Calculated properties

formula, system, theory, remark, ΔE_vac vs. the unmodified surface (referenced to the potential deep in the slab) [eV]
"initially bare InP(110), after adsorbing 4.1 O per nm²", 1.47 nm² cell, RPBE//r2SCAN+rVV10, "a rebuilt layer, which a real surface needn't reach; r2SCAN+rVV10 missed its lab check on level shifts", -0.02